Simulation summary

| Crystal | Case | Functional | Remark | Lu solution energy with bixbyite Lu2O3 as source and monoclinic ZrO2 as sink [eV per Lu] | abs. change in face-to-face E_vac offset (doped vs. undoped) [eV] |
|---|---|---|---|---|---|
| slab model of the monoclinic ZrO2 (001) surface (P21/c, free-standing, 6 cation layers) | 2×1 in-plane supercell, bare slab, 2 Lu replacing Zr plus 1 O vacancy in a 54 Å² cell, dopants in the film's middle layers | r²SCAN+rVV10 | not checked against measurements; the doped film is only metastable | 0.521 | 0.09 |